First-principles data

According to GGA-PBE, HfZrN in Cmmm (-2.4% biaxial strain in the (100) plane, other dimensions held) (remark: doubtful: it includes the strain energy of another functional's geometry) has a total energy per atom referenced to zero strain of 55.74 meV per atom.